Calculated properties

Hg₂Zn₃Se₄Te (space group R3m); r²SCANh; atomic volume 26.4 A^3/atom